1. In2GaScAl2N6 [Cm]: DFT-LDA (remark: doubtful: it includes the strain energy of another functional's geometry) mixing energy relative to In2GaAl3N6 and In2GaSc3N6 in the P31m structure -7.667 meV atom⁻¹